{"formula": "zinc tetracyanonickelate", "sg": "P42/mcm, no. 132", "xc": "DFT (r2SCAN)", "net moment [μB/atom]": 0.00}
{"formula": "CsCuHgS2", "sg": "Cm, no. 8", "xc": "DFT (r2SCAN)", "net moment [μB/atom]": 0.00}
{"formula": "CuMnMoO5", "sg": "C2/c, no. 15", "xc": "r2SCAN+U", "net moment [μB/atom]": 0.00}
{"formula": "V3Fe4Sn", "sg": "I4/mmm", "xc": "DFT (r2SCAN)", "net moment [μB/atom]": 0.57}
{"formula": "PdAu2Bi3", "sg": "Cmcm, no. 63", "xc": "DFT (r2SCAN)", "net moment [μB/atom]": 0.00}
{"formula": "BaNi(TeO3)2", "sg": "P-3", "xc": "r2SCAN+U", "net moment [μB/atom]": 0.00}
{"formula": "Li9Ti10Ni10Al11", "sg": "P-4m2, no. 115", "xc": "DFT (r2SCAN)", "net moment [μB/atom]": 0.00}
{"formula": "Tl4Cr8O25", "sg": "P1", "xc": "r2SCAN+U", "net moment [μB/atom]": 0.00}